Crystal  Symmetry  Case  Theory  Remark  κ_lat at 300 K with boundary scattering (L = 20 nm) [W/m-K]  κ_lat at 300 K with boundary scattering (L = 100 nm) [W/m-K]  κ_lat at 300 K with boundary scattering (L = 1000 nm) [W/m-K]
4H-SiC  P6_3mc, no. 186  Pb at the C position (Pb_C), polytype 4H, site C_h, defect charge q = 0, defect conc. 1E20/cm3, directional avg.  HSE06 (partly with r2SCAN force constants) + T-matrix and Boltzmann transport  the same calculation in r2SCAN missed its lab check; from a small supercell, whose images affect the defect strongly  24.5  51.0  78.7